Simulation summary

| Formula | Symmetry | Case | Functional | Remark | Result |
|---|---|---|---|---|---|
| orthorhombic CsHg2InSe4 | I222 | Al-on-Hg substitution (Al_Hg), 1 out of 8 | HSE06 | - | computed widest band gap in the vicinity of the Fermi level 1.763 eV; computed E_LUMO − E_HOMO 0.000 eV |
| BaO | - | slab model of the (10-10) surface, thickness ≈ 8 Å, Ca substituted for the outermost Ba | HISS+SOC | - | E_vac − E_CBM 1.55 eV |
| W4B3 | - | slab model of the (010) surface, thickness ≈ 8 Å | GGA-PBEsol | - | cell parameter a 4.675 angstrom; cell parameter along the b axis 11.31 angstrom; average nearest-neighbour interatomic distance 2.041 angstrom; thickness between the outermost atoms 6.483 angstrom |
| orthorhombic Ba3Ga2Ge2 | Immm | Sn-on-Ga substitution (Sn_Ga), 1 out of 10 | GGA-PBEsol | - | energy of substitution -0.17 eV |
| monoclinic CaPdAu | C2/m | neutral Pd vacancy (V_Pd), periodic cell with 36 atoms | HISS | - | N(E) within ~0.4 eV of EF 0.278 states/eV per atom |
| PdNb2Se6 | C2/m | neutral Se vacancy (site 2 of 3), 27-atom cell | r²SCAN+rVV10 | - | N(E) within ~0.4 eV of EF 0.236 states/eV per atom |
| tetragonal HfNb2VC4 (100) surface | I4/mmm | 4.4 Å thick film | r²SCAN+SOC | - | work function φ 3.22 eV |
| orthorhombic MgSc2SnN4 | Pmm2 | neutral Sn vacancy (V_Sn), 32-atom cell, chemical potentials of the pure elements | r²SCAN+D3(BJ)-ATM | - | formation energy 6.95 eV |
| B2 CoAl | - | Mn-on-Al substitution (Mn_Al), 12.5% Mn-doped | SOGGA11 | - | N(E) within ~0.4 eV of EF 0.597 states/eV per atom; degree of spin polarisation around EF 32.78 %; total spin moment ms of the cell 4.91 μB; largest atomic spin magnetic moment 3.014 μB |
| trigonal VTaNbC3 | P3m1 | - | WC | - | N(E) within ~0.4 eV of EF 0.429 states/eV per atom |
| Na4C4P3N | Fmm2 | - | GGA-PBEsol | - | cell volume per atom 20.4 Å³/atom |
| orthorhombic NpPt | Cmcm | - | HSE06 | - | N(E) within ~0.2 eV of EF 0.539 states/eV per atom; degree of spin polarisation around EF 16.25 %; largest atomic spin magnetic moment 3.591 μB |
| tetragonal TaNb2Mo5 | I4/mmm | neutral Mo vacancy (V_Mo) (next to 2 Mo, 4 Nb and 2 Ta), periodic cell with 32 atoms | vdW-DF2 | - | N(E) within ~0.4 eV of EF 0.711 states/eV per atom |
| hexagonal Ti3Co2Ga3 | P-62m | - | HSE06 | doubtful: it includes the strain energy of another functional's geometry | E_form -0.40 eV/atom |
| monoclinic BaAgSbSe3 | P21/m | - | HSE06 | - | me* 0.27 m0 |
| tetragonal SrLa5In4 (110) surface | P4/mmm | 5.5 Å thick film | r²SCAN | - | work function φ 2.97 eV |